Simulation summary

Q: What does r2SCAN give for a (224̄3)-oriented surface of hexagonal C40 TiSi₂?
A: The work function Φ is 4.15 eV.
Measurements on TiSi2 (Fddd) find a work function of 4 eV (approximate mid-value of reported values).

Q: What does r2SCAN give for Ba3Fe2O6 [R-3]?
A: The computed electronic band gap is 2.45 eV.